DFT results

Formula; Symmetry; Case; Theory; Remark; Result; expt.
Sn₂CGe(112̄0) slab; R3m; 6.0 Å thick; RPBE; -; computed VBM–CBM gap 0.19 eV; -
β-tin(IV) nitride; -; -; DFT (PBE); without LO-TO splitting; top zone-centre optical mode 736 cm^-1; -
C40 tantalum digermanide(0001) slab; -; 9.0 Å thick; DFT (PBE); -; work function 4.48 eV; -
TeSe(100) slab; C2; 22.3 Å thick; DFT (PBE); -; ionization potential 4.93 eV; -
Ga₅AlP₃As₃; P1; neutral arsenic antisite on the phosphorus site (site 1 of 3), pure-element reservoirs, 36-atom supercell; DFT (PBE); doubtful: it includes the strain energy of another functional's geometry; formation enthalpy 0.35 eV; -
Cd₂Hg₃Se₂Te₃; Cm; -; Stillinger-Weber (force field); -; "Voigt–Reuss–Hill shear modulus 18.62 GPa; Hill Young's modulus E_H 49.21 GPa; polycrystalline Poisson's ratio ν (Hill average) 0.321; longitudinal wave velocity of the polycrystalline aggregate 3.123 km s⁻¹; transverse wave speed c_T in a polycrystalline solid 1.603 km s⁻¹; Θ_D (elastic) 169.6 K"; -
Li₂PtH₄; I4/mmm; -; DFT (r2SCAN); -; "a 4.770 angstrom; length of lattice vector c 5.750 angstrom"; -
polar orthorhombic zirconium dioxide(100) slab; -; 8.0 Å thick; DFT (PBEsol); doubtful: it includes the strain energy of another functional's geometry; E_surf 1.39 J/m^2; ZrO2 (amorphous): mean surface energy 0.5 J/m² (surface in air, drop solution calorimetry)